r2SCAN+rVV10 run on Co2 La1 P2 [P4/nmm] (remark: doubtful: it includes the strain energy of another functional's geometry) finished: formation energy = -1.0 eV/atom
rev-vdW-DF2 run on Nb2Te [P4/nmm], sheet, 1 layer finished: work function = 4.0 eV
BLYP run on Ti3Ag3S8 [R-3m], neutral S vacancy (next to 1 Ag and 3 Ti), 28-atom cell, from the pure elements (remark: doubtful: it includes the strain energy of another functional's geometry) finished: formation energy = 2.8 eV
SevenNet-0 (machine-learned potential) run on Mg3Sc12Zr [P4/mmm], Cd substituting for Sc (site 2 of 5), 1 in 24 finished: substitution energy = -0.5 eV
r2SCAN run on Mo2 Rh1 V3 [P4/mmm], (110)-oriented surface, t_film = 4.3 Å finished: surface energy = 2.7 J/m2
r2SCAN run on ordered Zr0.5Ti0.5Zn2 [F-43m], indium incorporated on the zinc sublattice, 1 in every 16 substituted finished: substitution energy = 0.4 eV
r2SCAN run on ZnHg2BiI3 [Pm] finished: volume = 41 Å³/atom
r2SCAN-L run on La3GeN [P4/mbm], (100) surface, 7.0 Å film finished: work function = 2.5 eV
r2SCAN run on Si8 Ti1 V2 W1 [P2], neutral vanadium vacancy defect (10-fold site), supercell size: 36 atoms, reference: pure elements finished: formation energy = 3.3 eV
TM run on Ag1 O42 Ti14 Zn13 [R3] finished: calculated widest gap near the Fermi level = 2.239 eV, calculated gap between filled and empty levels = 0.000 eV
LDA run on Hf2 Sb1 [I4/mmm], (001)-oriented surface, t_film = 18.9 Å finished: calculated band gap = 0.0 eV
LDA run on Ge1 I2 La2 [R-3m], free-standing 2D crystal, 1 ML finished: electron affinity = 4.9 eV